Calculated properties

butanal adsorbed on bare Ru(0001), non-dissociative adsorption, θ = 0.99 nm⁻² by vdW-DF2 -> shortest bond from adsorbate C to surface Ru 2.21 Å